Computed values

Crystal, Space group, Theory, ΔEf [eV atom⁻¹]
Hf2Ta2C3N, P4/mmm, r²SCAN, -1.1
orthorhombic PaNS, Pnma, optB86b-vdW, -1.9
tetragonal tantalum ruthenium telluride (Ta2Ru3Te), I4/mmm, r²SCAN, -0.3
RaCuO2, P42/mmc, r2SCAN+U, -1.8